Calculated properties

RPBE on r2SCAN geometries gives Ca migration by the vacancy mechanism in Ta2N (P-31m) (on Ta's site, paired with a vacancy of Ta) (remark: not checked against measurements) an impurity–vacancy binding energy (positive if attractive) of 0.24 eV. r2SCAN-D4/SMD//B3LYP-D4 gives the aqueous oxidation of the Si-H bond of SiH(SiH3)F-H (a cluster model of silicon) by H2O2 (3 further explicit waters, etchant at 1 mol/L, multistep oxidation) (remark: this method missed its lab check) a G(reactant complex) − G(separated reactants) at 25 °C of 22.7 kJ mol⁻¹, a Gibbs free energy of the intermediate (adduct) relative to the separated reactants at 25 °C of 35.6 kJ mol⁻¹, a Gibbs free energy of TS2 (H–O formation, Si–H and O–O cleavage, H transfer) relative to the separated reactants at 25 °C of 51.3 kJ mol⁻¹ and a ΔGPC relative to isolated reactants (T = 25 °C) of -424.2 kJ mol⁻¹. PBEsol gives the band of the symmetric C-H stretch of CH3 bonded to N (4 modes per cell) at the reacting site after the step O-Mo(NMe2)3* → O-MoH(NMe2)2* + MeN=CH2 (earlier: Mo(NMe2)4 binds at O-H and loses NMe2 as HNMe2) on (101) surface of α-cristobalite SiO2 with 4.9 Q³ silanols/nm² (1.6 nm² cell) (remark: not checked against measurements; the product may have lower forms; rough, from few k-points) an in-plane IR intensity per cell (x + y) of 140 km/mol. r2SCAN with a full core hole gives the mean spectrum of 8 random O atoms in amorphous phase of In-Ga-Zn-O with 2:1:3 cation stoichiometry (defect-free, quenched sample 3, 1 eV broadening, energy scale calibrated to ZnO's measured peak) (remark: not checked against measurements; a learned potential made the glass) an O K-edge absorption cross section at the 1st of 2 peaks of 1.00 Mb and an O K-edge absorption cross section at the 2nd of 2 peaks of 0.80 Mb. r2SCAN molecular dynamics gives the recoil ejection of MoF from the surface of (100)-oriented molybdenum with 2.5 × 10¹⁴ fluorine atoms/cm² added to its bare surface (kick along the outward normal to the group MoF as a whole with ligands that it shared with its neighbours, which has 9 Mo-Mo and 1 F-Mo bonds to the surface and whose Mo lies 1.67 Å below the highest atom, 0.79 nm² cell at 0 K, one trajectory after a recoil of 7.908 eV) an E_kin,⊥(MoF) at t = 167.4 fs of 0.78 eV and an E_kin,⊥(MoF) at t = 216.43 fs of 0.50 eV. r2SCAN+rVV10 with HSE06 band edges gives Ir on Pb's site in galena (PbS) (Fm-3m) (remark: spin-orbit coupling matters here, and is left out; less sure for a partly filled d or f shell; a charge may not be stable; this method missed its lab check) a transition level (+/3-) above Ev of 0.80 eV and a transition level (+/3-) below Ec of 0.00 eV. HSE06 predicts that a Ru_Al center in 2H-aluminium nitride (charge 0, spin 1/2, about C1 symmetry, nucleus: N with 3 Al at 1.84 to 1.88 Å and 1 Ru at 2.02 Å, 2.02 Å from the atom with the most spin, the higher in isotropic coupling's size of 2 such) has a ¹⁴N Fermi contact hyperfine constant of 9.89 MHz, a ¹⁴N anisotropic hyperfine constant b (A∥ = a + 2b) of 4.49 MHz, a ¹⁴N NQCC of -0.87 MHz, an asymmetry of the EFG tensor of 0.78, a net spin within the atom's Voronoi cell of 0.071 electrons and a spin-up minus spin-down s occupation in the atom's PAW sphere of 0.004 electrons. DD-r2SCAN gives the Al_Si–B_Si center in β-trisilicon tetranitride (in its lowest form at each charge) (remark: not checked against measurements) a V_rel (q = 0) of -0.3 Å3, a biaxial strain coefficient of the formation energy, (001) plane, tensile strain positive, charge state q = 0 of -215 meV/%, a strain derivative of the defect formation energy for uniaxial stress along [100] (tensile strain positive), charge state 0, minimum over defect orientations of -141 meV/% and a strain derivative of the defect formation energy for uniaxial stress along [100] (tensile strain positive), charge state 0, maximum over defect orientations of 20 meV/%. PBE0-D3(BJ)//ωB97X-D3(BJ) predicts that the gas-phase ligand exchange Sc(Me-amd)Cp2 + AlCl3 → Sc(Me-amd)CpCl + AlCpCl2 (Me-amd: N,N'-dimethylacetamidinate) (remark: not checked against measurements) has a heat of reaction ΔH at 298 K of 14.2 kJ mol⁻¹. PBEsol gives an Os adatom on bare InP(110) (remark: the same calculation in r2SCAN+rVV10 missed its lab check on metal adatoms; the adatom is metastable, as it's lower once it enters or rearranges the surface) an adsorption energy relative to the free atom (negative = bound) of -4.976 eV. PBEsol gives Pca2₁ ZrO2 with Y on 6.25% and W on 3.12% of the cation sites (stress-free, one quasi-random Zr29Y2WO64 cell, uniform polarization reversal with oxygen crossing the cation planes, through Pbcm) (remark: not checked against measurements) a ferroelectric switching energy barrier of 133.9 meV per formula unit, an energy difference between the reversed and initial states at fixed dopant positions of 0.5 meV per formula unit and a Psp (half the switching charge along c) of 66.7 μC cm⁻². DD-r2SCAN predicts that a N_O center in C-type scandium sesquioxide (net spin 0 μB at charge +1 and 1 μB at charge 0) (remark: a lower electronic state was found; one vibration describes it poorly; such values missed their lab check) has a Huang–Rhys factor in charge state +1, starting from the geometry of charge state 0 of 29, an effective phonon frequency ħΩ for charge state +1 in the +1/0 configuration coordinate diagram of 78 meV, a Huang–Rhys factor in charge state 0, starting from the geometry of charge state +1 of 84 and an effective phonon frequency ħΩ for charge state 0 in the +1/0 configuration coordinate diagram of 48 meV.